Computed values

r2SCAN+rVV10 gives a free-standing (0001) film of 6 cation layers cut from hexagonal (P-3m1) La<sub>2</sub>O<sub>3</sub> (indexed on a 3.9 × 3.9 × 6.1 Å cell, 2×2 cell, bare, doped with 2 N for O and 1 O vacancy per 53 Å² cell, dopants in the second cation layer) (remark: not checked against measurements) a mean number of cations bound to N of 4, an average N bond length of 2.375 Å, an average Bader charge of N of -1.71 e, a shortest N–N distance of 4.05 Å, a minimum N–oxygen vacancy separation of 2.31 Å and a mean bond-vector change far from the dopant atoms of 0.04 Å.

r2SCAN+rVV10 predicts that an isolated slab with 6 metal-atom layers built from bulk ferroelectric Pca21 HfO<sub>2</sub> in the (001) orientation (polar axis c, 1×2 cell, with 2 × (OH⁻ added on the positive face and H⁺ added on the negative face), doped with 2 N for O and 1 O vacancy per 52 Å² cell, dopants in the outermost cation layer at the polarization's negative face) (remark: not checked against measurements) has a mean number of cations bound to N of 4, an average N bond length of 2.170 Å, an average Bader charge of N of -1.74 e, a mean number of cations bound to NH2 of 2, a mean bond length of NH2 of 2.31 Å and a mean Bader charge of NH2 of -0.61 e.